formula, symmetry, theory, net magnetization [μB/atom]
K1 La2 Nb1 O6, No. 162, r2SCAN meta-GGA, 0.00
As4 Ba1 Fe4 Rb1, No. 123, r2SCAN meta-GGA, 0.00